triclinic W2CuSmO8 (P-1) was studied in r2SCAN, where its shear modulus μ equals 45.1 GPa, its elastic modulus equals 118 GPa, its Poisson's ratio σ equals 0.31, its ρ equals 7.58 g cm⁻³, its B equals 95.8 GPa and its AU equals 0.58. triclinic Mn3Gd2Sb4S12 (P-1) was studied in r2SCAN, where its shear modulus μ equals 26.2 GPa, its elastic modulus equals 65.6 GPa, its Poisson's ratio σ equals 0.25, its ρ equals 4.87 g cm⁻³, its B equals 42.8 GPa and its AU equals 0.40. tetragonal Al4Ga3AuBa2 (P-4m2) was studied in r2SCAN, where its shear modulus μ equals 29.6 GPa, its elastic modulus equals 76.0 GPa, its Poisson's ratio σ equals 0.28, its ρ equals 5.78 g cm⁻³, its B equals 58.6 GPa and its AU equals 0.14. Within r2SCAN, orthorhombic Al6PtPd5 (Immm) is found to have a shear modulus μ of 58.4 GPa, an elastic modulus of 158 GPa, a Poisson's ratio σ of 0.35, a ρ of 8.64 g cm⁻³, a B of 176 GPa and an AU of 1.7. monoclinic Zr2CN (C2/c) was studied in r2SCAN, where its shear modulus μ equals 183 GPa, its elastic modulus equals 440 GPa, its Poisson's ratio σ equals 0.20, its ρ equals 6.88 g cm⁻³, its B equals 247 GPa and its AU equals 0.03. Within r2SCAN, BaPd2Al (R-3m) is found to have a shear modulus μ of 22.0 GPa, an elastic modulus of 58.7 GPa, a Poisson's ratio σ of 0.33, a ρ of 6.58 g cm⁻³, a B of 57.9 GPa and an AU of 0.27. Within r2SCAN+rVV10, orthorhombic ordered BaTe0.8Se0.2 (Immm) is found to have a shear modulus μ of 19.4 GPa, an elastic modulus of 48.9 GPa, a Poisson's ratio σ of 0.26, a ρ of 5.08 g cm⁻³, a B of 33.6 GPa and an AU of 1.5. Within r2SCAN+U, trigonal MnNiSbO6 (P-31c) is found to have a shear modulus μ of 68.7 GPa, an elastic modulus of 180 GPa, a Poisson's ratio σ of 0.31, a ρ of 5.86 g cm⁻³, a B of 153 GPa and an AU of 0.93. tetragonal ZnPt7Ge2 (I4/mmm) was studied in r2SCAN, where its shear modulus μ equals 57.8 GPa, its elastic modulus equals 159 GPa, its Poisson's ratio σ equals 0.37, its ρ equals 16.5 g cm⁻³, its B equals 209 GPa and its AU equals 0.62. Within r2SCAN, tetragonal Rh4TbB4 (P42/nmc) is found to have a shear modulus μ of 103 GPa, an elastic modulus of 271 GPa, a Poisson's ratio σ of 0.32, a ρ of 9.74 g cm⁻³, a B of 244 GPa and an AU of 0.42. La(CN2)F (Cmcm) was studied in r2SCAN, where its shear modulus μ equals 41.4 GPa, its elastic modulus equals 110 GPa, its Poisson's ratio σ equals 0.33, its ρ equals 4.95 g cm⁻³, its B equals 104 GPa and its AU equals 0.37. tetragonal PdTi8Si2Sb4 (I-42m) was studied in r2SCAN, where its shear modulus μ equals 60.6 GPa, its elastic modulus equals 155 GPa, its Poisson's ratio σ equals 0.28, its ρ equals 6.46 g cm⁻³, its B equals 117 GPa and its AU equals 0.09. Within r2SCAN+U, monoclinic Sn2MnF6 (C2/c) is found to have a shear modulus μ of 11.0 GPa, an elastic modulus of 25.0 GPa, a Poisson's ratio σ of 0.14, a ρ of 4.15 g cm⁻³, a B of 11.1 GPa and an AU of 0.57. orthorhombic Ag2SbSiTe4 (Fmm2) was studied in r2SCAN+rVV10, where its shear modulus μ equals 13.1 GPa, its elastic modulus equals 35.3 GPa, its Poisson's ratio σ equals 0.35, its ρ equals 5.75 g cm⁻³, its B equals 33.5 GPa and its AU equals 1.4. orthorhombic Cu3MgCa3 (Cmcm) was studied in r2SCAN, where its shear modulus μ equals 17.2 GPa, its elastic modulus equals 45.2 GPa, its Poisson's ratio σ equals 0.32, its ρ equals 3.43 g cm⁻³, its B equals 41.2 GPa and its AU equals 0.58. Within r2SCAN, tetragonal BeCN2 (I-42d) is found to have a shear modulus μ of 55.3 GPa, an elastic modulus of 143 GPa, a Poisson's ratio σ of 0.29, a ρ of 2.16 g cm⁻³, a B of 89.1 GPa and an AU of 1.3. Within r2SCAN, LaHo3S6 (P21/m) is found to have a shear modulus μ of 37.0 GPa, an elastic modulus of 95.9 GPa, a Poisson's ratio σ of 0.29, a ρ of 5.78 g cm⁻³, a B of 77.2 GPa and an AU of 0.22. orthorhombic HfNiSr2S5 (Cmc21) was studied in r2SCAN, where its shear modulus μ equals 26.6 GPa, its elastic modulus equals 68.1 GPa, its Poisson's ratio σ equals 0.28, its ρ equals 4.70 g cm⁻³, its B equals 50.2 GPa and its AU equals 0.67. Within r2SCAN+rVV10, C10H19Br2N3 (P21) is found to have a shear modulus μ of 4.1 GPa, an elastic modulus of 11.1 GPa, a Poisson's ratio σ of 0.35, a ρ of 1.66 g cm⁻³, a B of 12.2 GPa and an AU of 4.6. Within r2SCAN, α-osmium tetraphosphide (P21/c) is found to have a shear modulus μ of 125 GPa, an elastic modulus of 303 GPa, a Poisson's ratio σ of 0.21, a ρ of 6.72 g cm⁻³, a B of 177 GPa and an AU of 0.42. In the lab, it shows a density of 6.78 g/cm³ (r (CdP4 type), 298 K, X-ray density). Within r2SCAN, orthorhombic Pd4Sc2CaGe4 (Immm) is found to have a shear modulus μ of 63.8 GPa, an elastic modulus of 163 GPa, a Poisson's ratio σ of 0.28, a ρ of 7.25 g cm⁻³, a B of 121 GPa and an AU of 0.12. tetragonal In2Nb2Ti4C (I4/mmm) was studied in r2SCAN, where its shear modulus μ equals 73.1 GPa, its elastic modulus equals 188 GPa, its Poisson's ratio σ equals 0.29, its ρ equals 6.87 g cm⁻³, its B equals 147 GPa and its AU equals 0.28. Ba2Pd4InGe (P-3m1) was studied in r2SCAN, where its shear modulus μ equals 20.9 GPa, its elastic modulus equals 56.1 GPa, its Poisson's ratio σ equals 0.34, its ρ equals 7.42 g cm⁻³, its B equals 57.0 GPa and its AU equals 1.2. Within r2SCAN+rVV10, monoclinic Ba2GeBiAs (P21/m) is found to have a shear modulus μ of 9.5 GPa, an elastic modulus of 25.6 GPa, a Poisson's ratio σ of 0.35, a ρ of 5.78 g cm⁻³, a B of 26.1 GPa and an AU of 1.0. Within r2SCAN, hexagonal Zr4InN3 (P63/mmc) is found to have a shear modulus μ of 113 GPa, an elastic modulus of 281 GPa, a Poisson's ratio σ of 0.25, a ρ of 7.36 g cm⁻³, a B of 184 GPa and an AU of 0.04. Within r2SCAN, tetragonal Ga6HfSc (P4/mmm) is found to have a shear modulus μ of 34.9 GPa, an elastic modulus of 93.3 GPa, a Poisson's ratio σ of 0.34, a ρ of 7.92 g cm⁻³, a B of 94.5 GPa and an AU of 0.17. Within r2SCAN, tetragonal RhCrNb2 (P4/mmm) is found to have a shear modulus μ of 62.4 GPa, an elastic modulus of 171 GPa, a Poisson's ratio σ of 0.37, a ρ of 9.26 g cm⁻³, a B of 225 GPa and an AU of 0.12. cubic NiMgCaH4 (P213) was studied in r2SCAN, where its shear modulus μ equals 32.6 GPa, its elastic modulus equals 80.6 GPa, its Poisson's ratio σ equals 0.24, its ρ equals 2.81 g cm⁻³, its B equals 50.9 GPa and its AU equals 0.01. Ba2PdTiO6 (Fm-3m) was studied in r2SCAN, where its shear modulus μ equals 101 GPa, its elastic modulus equals 253 GPa, its Poisson's ratio σ equals 0.25, its ρ equals 6.80 g cm⁻³, its B equals 170 GPa and its AU equals 0.02. orthorhombic In3Ir2ZrY2 (Amm2) was studied in r2SCAN, where its shear modulus μ equals 40.9 GPa, its elastic modulus equals 108 GPa, its Poisson's ratio σ equals 0.32, its ρ equals 9.42 g cm⁻³, its B equals 99.9 GPa and its AU equals 0.93. monoclinic Ag2Y2Te3S (Cm) was studied in r2SCAN+rVV10, where its shear modulus μ equals 24.8 GPa, its elastic modulus equals 64.3 GPa, its Poisson's ratio σ equals 0.30, its ρ equals 6.17 g cm⁻³, its B equals 53.3 GPa and its AU equals 0.58. Within r2SCAN, HfTi2TaN4 (P2/m) is found to have a shear modulus μ of 175 GPa, an elastic modulus of 439 GPa, a Poisson's ratio σ of 0.25, a ρ of 10.3 g cm⁻³, a B of 295 GPa and an AU of 0.41.